DFT results

At the RPBE//r2SCAN+rVV10 level, the reaction In-O-H* + SiH3(NiPr2) → In-O-SiH3* + HNiPr2 (next cycle's ligand exchange; following O-H* + InMe3 → O-InMe2* + CH4 and then O-InMe2* + H2O → O-InMe(OH)* + CH4 and then O-InMe(OH)* + H2O → O-In(OH)2* + CH4; the grafted In is bonded to one O and one OH of the surface) on SiO₂(101) (α-cristobalite, 4.9 single silanols/nm²) (periodic cell with a 1.63 nm² cross section) (remark: not checked against measurements; the starting surface has a lower form) shows an E(pre-reaction complex) − E(surface) − E(gas-phase reactant) of 0.75 eV. According to HSE06-D3(BJ)//r2SCAN+rVV10, the reaction Ge-H* + AlMe3 → Ge-Me* + AlHMe2 (ligand's swap with surface hydrogen) on Ge(100)-(2×1), with one H on each dimer atom (1.28 nm² cell) (remark: not checked against measurements) has an adsorption energy before reaction, E(adsorbed) − E(separated) of -0.71 eV, a reaction energy from separated reactants to separated products of 0.13 eV, a reaction energy from separated reactants to adsorbed products, before desorption of -0.63 eV and an E_des of the gaseous product of 0.76 eV.